DFT-r2SCAN run on Sc3IrGa5 in No. 189, (10-10) face, Sc termination above Ga finished: work function = 3.70 eV
DFT-r2SCAN run on ErCuIn in P-62m, (11-21) surface, ending in CuIn over Er finished: work function = 4.15 eV
DFT-r2SCAN run on L10 VRh, (101) face, VRh termination above VRh finished: work function = 4.74 eV
DFT-r2SCAN run on LiCu2Si in Fm-3m, (111) surface, ending in Li over Cu finished: work function = 2.60 eV